Computed values

When Mg8PbBi6 (R-3) is calculated with r²SCAN+rVV10, the average Bader charge of Mg is 1.52 e, the average Bader charge of Pb is 0.49 e and the average Bader charge of Bi is -2.10 e. When CsZnInI₄ (P2₁/m) is calculated with r²SCAN+rVV10, the average Bader charge of Cs is 0.84 e, the average Bader charge of Zn is 0.79 e, the average Bader charge of In is 0.67 e and the average Bader charge of I is -0.58 e. We ran r2SCAN on BiMo2S2 (P21/m) and found that its average Bader charge of Bi is -0.27 e, its average Bader charge of Mo is 0.91 e and its average Bader charge of S is -0.77 e. When K₃MgCd₂Cl₉ (P3̄m1) is calculated with r²SCAN+rVV10, the average Bader charge of K is 0.90 e, the average Bader charge of Mg is 1.74 e, the average Bader charge of Cd is 1.25 e and the average Bader charge of Cl is -0.77 e.